With r2SCAN, we obtain for Cs8(NO2)(N3)7 (P4_2cm) a formation energy per atom of -0.29 eV per atom.